Simulation summary

Compound, Symmetry, System, Method, Remark, Substitution energy [eV]
TaS2H, R3m, "P substituting for S (site 1 of 2), 1 in 14", PET-OMat-S (machine-learned potential), doubtful: it includes the strain energy of another functional's geometry, 2.18